First-principles data

When Co8N (Fm-3m) (+3% shear strain between [001] and [110]) is calculated with PBEsol+DMFT, the largest long-lived d-shell local moment in the paramagnetic state is 1.274 Bohr magnetons, the largest instantaneous d-shell magnetic moment is 1.776 Bohr magnetons and the quasi-particle mass in units of the bare band mass is 2.539. When BaSrGa4 (F-43m) is calculated with WC, the DOS within ~0.2 eV of EF is 0.574 states/eV per atom. We ran r2SCAN meta-GGA on HfTeCl2 (R3m) and found that its mean atomic volume is 22.6 Å3/atom. We ran DFT-LDA on PbSc2RuO6 (R3) (+2% biaxial strain parallel to (0001), zero out-of-plane strain) and found that its net spin moment is 0.20 μB per atom.